Calculated properties

At the r2SCAN+rVV10 level, (111)-oriented polar orthorhombic Hf₀.₅Zr₀.₅O₂ (space group Pca2_1) between short-circuited (0001)-oriented ruthenium electrodes (6 cation planes thick, ordered alloy, hcp Ru strained to fit the film, abrupt single-domain model, polarization counted from cubic fluorite, with V in place of all the outermost cations and 1/2 O added for each outermost cation at its top interface, polarized toward the top interface) (remark: not checked against measurements; the film became distorted at an interface) shows a P_⊥ (E = 0, mid-film structure, vs. cubic fluorite) of 41.6 μC/cm2, a through-thickness strain in the middle of the film relative to bulk strained to the same in-plane lattice of -0.2 % and a bulk value of the average out-of-plane cation–anion polar shift of 0.17 Å.